DFT (PBEsol) predicts that Mo3C (P4/nmm) has a crystallographic density Dx of 9.75 g/cm³, an energy relative to the most stable decomposition products of 126 meV per atom and a DOS at the Fermi level of 0.50 per eV per atom.
r2SCAN meta-GGA gives Na3TaO4 (sodium orthotantalate) (I-43m) a crystallographic density Dx of 5.41 g/cm³, an energy relative to the most stable decomposition products of 6 meV per atom and an E_coh per atom of 5.33 eV per atom.